Calculated properties

DFT-PBEsol run on (112̄0)-oriented intermetallic HfAuAl surface (#187), d_slab = 6.6 Å finished: electron work function = 4.6 eV